Calculated properties

r²SCAN gives the (11-20) face of YScCSe (R3m) (film 8.9 angstroms in thickness) an ionization potential (IP) of 3.88 eV.
LDA gives NiZrGeAs (P4/nmm) an electronic density of states near the Fermi level (within about 0.4 eV) of 0.642 states/eV per atom.
r²SCAN predicts that calcium cobalt oxide (Ca2Co3O8) (C2/m) has an enthalpy of formation of -1.86 eV/atom.
GGA-PBEsol predicts that a Ti substitutional on Hf (TiHf) in ordered Hf0.25Zr0.75N (P-6m2) (1 of 4 replaced) has an electronic density of states near the Fermi level (within about 0.4 eV) of 0.275 states/eV per atom.
r²SCAN predicts that a Si substitutional on O (SiO) in pyrite iridium oxide (1 of 32 replaced) has an electronic density of states near the Fermi level (within about 0.4 eV) of 0.589 states/eV per atom.
TM predicts that In4BN2As3 (Cm) has a calculated band-gap energy of 0.00 eV.
HSE06+D3 gives a sheet of WMoS3Se (P2/m) (1 layer) a nearest-neighbor distance averaged over all atoms of 2.406 Å, a geometric thickness (center to center of the outermost atoms) of 3.260 Å, a unit-cell edge length a of 3.172 Å and a cell length b of 5.494 Å.
r²SCAN gives the (100) face of ordered Ba0.5Ca0.5 (P4/nmm) (film 9.3 angstroms in thickness) an electron work function of 2.48 eV.
EAM (force field) gives the Ti-Ag-Al compound Ti4AgAl5 (P4/mmm) a volume of 17.4 Å^3/atom.
r2SCAN+D3(BJ)-ATM predicts that an ultrathin sheet of indium selenide (InSe3) (P1) (number of layers: 1) has an enthalpy of formation of -0.29 eV/atom.
OFR2 gives neutral C at an interstitial site (C_i) in Nb-W compound Nb3W5 (Im-3m) (32-site supercell) an electronic density of states near the Fermi level (within about 0.4 eV) of 0.498 states/eV per atom.
GGA-PBEsol predicts that the (100) face of lanthanum gold gallium silicide (LaAu2GaSi) (P4/nmm) (film 6.5 angstroms in thickness) has a specific surface energy of 1.27 J m⁻².
HSE gives the (101) face of Y-Cu-Zn compound Y3CuZn2 (P4/mmm) (film 6.6 angstroms in thickness) a calculated band-gap energy of 0.00 eV.
WC predicts that the (11-20) face of yttrium hafnium phosphide (YHfP2) (R-3m) (film 5.7 angstroms in thickness) has an electron work function of 3.57 eV.
r²SCAN predicts that a neutral Nb interstitial (Nb_i) in YNbO4 (yttrium niobate) (P2/c) (vs. pure elements, 24 atoms/cell) has an energy of formation of 3.14 eV.
r²SCAN gives the Ba-Ag-In-Ga compound Ba2Ag3In4Ga (C222) an electronic density of states near the Fermi level (within about 0.4 eV) of 0.519 states/eV per atom.